DFT results

At the N12 level, FeCoRuGe (space group P3m1) (P3m1 order with 67% unlike pairs) (remark: doubtful: it includes the strain energy of another functional's geometry) shows an energy relative to the P3m1 order with 33% unlike pairs of -4.272 meV/atom. At the HSE06 level, As1 Ga3 P1 Sb1 (space group P3m1, no. 156) (P3m1 atomic arrangement with 25% mixed pairs) (remark: doubtful: it includes the strain energy of another functional's geometry) shows an energy relative to the P3m1 order with 33% unlike pairs of 0.265 meV/atom.